DFT results

When La3NOS2 (C2/m) is calculated with MACE-MPA-0 (machine-learned potential), the energy of formation is -2.45 eV per atom.